compound, space group, case, functional, remark, result
an extra S atom in amorphous Ti35Al15N50, -, "in one cell, at the most stable site, with nearby atoms Ti 2.32, Ti 2.43, Ti 2.52, Ti 2.55 Å away, without zero-point energy", PBEsol on rescaled r2SCAN geometries, "not checked against measurements; the glass itself settled at a site, which makes this unsure; a site's energy may be too low, if the glass itself settled; a most stable site has a host atom moved to another place, and a lower one may have been missed; a learned potential made the glass", incorporation energy per atom at the most stable site (triplet S2 gas reference) -3.32 eV
ruthenium aluminide, Pm-3m, "Y diffusion by exchange with a vacancy, on Ru's site, paired with a vacancy of Ru, rich limits set by the pure elements or spontaneous vacancies, ignoring other compounds", optB86b-vdW on r2SCAN geometries, the same calculation in r2SCAN missed its lab check; an upper bound; diffusion in real samples may be far faster, diffusion activation energy at the equilibrium vacancy concentration under Ru-rich conditions 3.59 eV; diffusion activation energy at the equilibrium vacancy concentration under Al-rich conditions 2.34 eV
C-type yttrium oxide, -, "Ni replacing Y (Ni_Y), charge -1, spin 1, on the Y site with 6 O at a mean 2.28 Å, about S6 symmetry, nucleus: Y with 6 O at 2.22 to 2.36 Å, 3.97 Å from the atom with the most spin, mean of 6 alike", HSE06, hardly checked against measurements for such a metal; the isotropic part lacks core polarization, isotropic HFCC of ⁸⁹Y -0.39 MHz; ⁸⁹Y dipolar hyperfine coupling constant T (A∥ = A_iso + 2T) -0.08 MHz
reaction Al(CH3)2Cl* → Al(CH3)Cl* + CH3* on Al/Ni-terminated NiAl(110) precovered with 3.2 CH2CHCH2 per nm², -, 0.94 nm² cell, RPBE//rev-vdW-DF2, "the barrier may be too high, as the path starts above the reactants' lowest state; the saddle has no imaginary mode on a rigid slab; the reactant is unbound in this method, so this means little", activation energy (Ea) relative to the adsorbed reactant state 0.69 eV
pentatitanium trisilicide, P63/mcm, "Cl hopping between interstitial positions, in the fastest direction, along [001], under 1 bar of Cl2, as if the solution stayed dilute and no compound formed", r2SCAN + harmonic transition-state theory, "not checked against measurements; one saddle of the network is mostly a move of host atoms, with an assumed prefactor; beyond the dilute limit, so only a formal value", base-10 logarithm of the permeability in atoms per meter per second at 100 °C -0.3; base-10 logarithm of the permeability in atoms per meter per second at 400 °C 7.3; base-10 logarithm of the permeability in atoms per meter per second at 800 °C 10.8
clean InP(001)-(2×4) mixed-dimer reconstruction, -, "reaction SbH3(g) → SbH2* + H* (dissociative adsorption; SbH2 goes to the In atom and H to the P atom) at the two atoms of one dimer (bare In and bare P), 2.77 nm² cell", transition-state theory on RPBE//r2SCAN+rVV10, r2SCAN+rVV10 missed its lab check on barriers, log10 of the barrier-crossing rate in s⁻¹ per vacant site from the gas phase at 400 °C and 1 Torr -1.5; log10 of the barrier-crossing rate in s⁻¹ per vacant site from the gas phase at 550 °C and 1 Torr -0.7; log10 of the barrier-crossing rate in s⁻¹ per vacant site from the gas phase at 700 °C and 1 Torr -0.1
monoclinic zirconia, -, "Ti–Sc defect pair (Ti_Zr–Sc_Zr), charge 0, spin 1/2, about C1 symmetry, nucleus: Sc with 7 O at 2.12 to 2.34 Å, part of the defect, 2.19 Å from the atom with the most spin", DD-PBE0 on HSE06 geometries, "a lower, rearranged state exists", ∫(ρ↑ − ρ↓) dV over the atom's Voronoi cell -0.008 electrons
gallium antimonide, -, "H–Be defect pair (H_i–Be_Ga), in its lowest form at each charge", DD-r2SCAN, not checked against measurements, lowest eigenvalue of the elastic dipole tensor in charge state 0 (positive for lattice expansion) -1.2 eV; second-largest principal component of the elastic dipole tensor for charge state 0 (positive if the defect expands the lattice) -1.2 eV; largest principal value of the elastic dipole tensor in charge state 0 (positive for lattice expansion) 0.9 eV
"the aqueous conversion of [Y(C2H3O2)2(H2O)5]⁺ (tricapped trigonal prismatic, singlet, ligand bound by 4 carboxyl O) to [Y(C2H3O2)2(H2O)7]⁺ (tricapped trigonal prismatic, singlet, ligand bound by 2 carboxyl O)", -, "balanced by liquid water; ligand, in any protonation state: acetate", ωB97M-V/SMD//B3LYP-D4 with no outer waters, not checked against measurements, ΔG° at 25 °C 29.6 kJ mol⁻¹
Si dangling bond back-bonded to three N atoms near the Si3N4/GaN(1-100) interface, -, "4.5 Å into the amorphous Si3N4 from interface 1, total charge 0, reaction: Si• + H2 → Si-H + H", LC-ωPBE, one path at one site in one model; not checked against measurements, energy of the separated products relative to the separated reactants 0.60 eV
monoclinic gallium oxide, -, "Li–Be defect pair (Li_i–Be_Ga), charge +1, spin 1/2, on the Ga site with 4 O at a mean 1.84 Å, about Cs symmetry, nucleus: O with 1 Be at 1.56 Å and 2 Ga at 1.83 to 1.94 Å, 2.93 Å from the atom with the most spin, mean of 2 alike", r2SCAN on HSE06 geometries, -, CQ(¹⁷O) 4.75 MHz; ∫(ρ↑ − ρ↓) dV over the atom's Voronoi cell 0.043 electrons
"Sn_4 on Mo(110)-(2×1)-O (0.5 ML, threefold hollow sites)", -, "lowest form found, unreacted with the surface", RPBE, "the same calculation in r2SCAN+rVV10 missed its lab check; a larger cell may hold a lower, longer shape", "energy released per atom when isolated adatoms aggregate into the cluster (positive if exothermic) -0.15 eV; dissociation energy for loss of one atom as an isolated adatom -0.42 eV; average binding energy per atom of the supported cluster, free-atom reference (positive = bound) 2.66 eV; dissociation energy into adsorbed 2-atom and 2-atom clusters -0.52 eV"
4H-SiC, P63mc, "Cl on C's site next to Mg on Si's site, 4H polytype, charge +1, Cs symmetry, local vibrational mode: the only one, mostly of atoms other than the defect's Mg", HSE06 at r2SCAN's lattice, the structure may be metastable in r2SCAN; may lie within the host's longitudinal optical band, wave number within the harmonic approximation 976 cm⁻¹
reconstructed m-HfO2(001) (initially bare) with 5.7 per nm² of O→2 Cl substitutions, -, "recoil ejection of HfCl from the surface, kick along the outward normal to the group HfCl as a whole, which has 2 Hf-O and 3 Hf-Cl bonds to the surface and whose Hf lies 2.26 Å below the highest atom, 1.06 nm² cell at 0 K, one trajectory after a recoil of 10.42 eV, the departing fragment being the kicked atoms with any ligands that hung on them, less any that have broken away", r2SCAN molecular dynamics, "may be off, as the trajectory didn't conserve energy well", local magnetic moment of the ejected fragment (atomic spheres) at 17.04 fs 0.00 μB; local magnetic moment of the ejected fragment (atomic spheres) at 38.04 fs 0.00 μB; local magnetic moment of the ejected fragment (atomic spheres) at 63.63 fs 0.00 μB; local magnetic moment of the ejected fragment (atomic spheres) at 103.21 fs 0.00 μB; local magnetic moment of the ejected fragment (atomic spheres) at 161.8 fs 0.00 μB; local magnetic moment of the ejected fragment (atomic spheres) at 239.96 fs 0.00 μB
H⁺ dissociation from aqueous [Ta(HPO4)(OH)4(H2O)]⁻ to form [TaO(HPO4)(OH)3(H2O)]²⁻, -, "ligand, in any protonation state: phosphate", PBE0-D3(BJ)/SMD//B3LYP-D4 with no outer waters and a literature proton hydration energy, the same calculation in ωB97M-V/SMD missed its lab check; the method's mean absolute error on like measurements is 4.1 log units, acid dissociation exponent at 25 °C 7.7
otherwise H-covered Ge(001)-2×1, -, "reaction CH3* + H* → CH4(g) (recombinative desorption) at facing atoms of two dimer rows (Ge-CH3 and Sn-H), 2.56 nm² cell", transition-state theory on HSE06-D3(BJ)//r2SCAN+rVV10, r2SCAN+rVV10 missed its lab check on barriers, lg(k/s⁻¹) at 300 °C -5.9; lg(k/s⁻¹) at 400 °C -3.0; lg(k/s⁻¹) at 500 °C -0.9